Simulation summary

Q: What does r²SCAN give for CrNi3P4 [Pm]?
A: The modulus of rigidity is 87.0 GPa, the elastic modulus (E) is 216 GPa, the Poisson's ratio ν is 0.24, the ρ is 6.00 g/cm³, the hydrostatic bulk modulus is 134 GPa and the AU is 0.27.

Task: estimate the r²SCAN result for La2Rh2Pd4B [P4/mmm].
Answer: modulus of rigidity 51.9 GPa, elastic modulus (E) 139 GPa, Poisson's ratio ν 0.34, ρ 10 g/cm³, hydrostatic bulk modulus 140 GPa and AU 0.07